| Formula | System | Method | Remark | E_surf (mean of both faces) [J m-2] | Energy measured from that of the bulk P21/c monoclinic structure [meV per cation] | Magnitude of the vacuum-level offset between the two faces [eV] |
|---|---|---|---|---|---|---|
| slab model of the monoclinic ZrO2 (011) surface (P21/c, free-standing, 6 cation layers) | adsorbate-free | PBEsol on r2SCAN+rVV10 geometries | not checked against measurements | 1.5 | 586.1 | 0.00 |